With r²SCAN, we obtain for the indium aluminum nitride In₅AlN₆ (Cm) a crystallographic density Dx of 6.461 g cm⁻³, a nearest-neighbor distance averaged over all atoms of 2.068 Å, a unit-cell parameter a of 15.10 Å, a b-axis lattice constant of 3.452 Å, a length of lattice vector c of 6.943 Å and a β angle of the conventional unit cell of 103.3 degrees.
Experiment gives AlScO3 (perovskite, Pnma) at ambient pressure a density of 4.28 g/cm³. Calculations on the aluminum scandium oxide AlScO₃ (P3m1) (at 4.5 gigapascals) with r²SCAN yield a crystallographic density Dx of 3.735 g cm⁻³, a nearest-neighbor distance averaged over all atoms of 1.874 Å and an average distance from the Al site to its 8 nearest neighbors of 2.433 Å.